DFT results

We ran PBEsol on the band of the rock of CH3 bonded to Si (mixed with the motion of the slab's own bonds; the higher in wavenumber of 2 such; 10 modes per cell) on amorphous SiO2 with 4.1 Si-CH3 per nm² (A_cell = 1.5 nm²) (remark: not checked against measurements; one small patch, and a learned potential made the glass; less sure, as it couples to atoms that were held; rough, from few k-points) and found that its sum of the two in-plane components of the infrared intensity per cell is 1100 km/mol.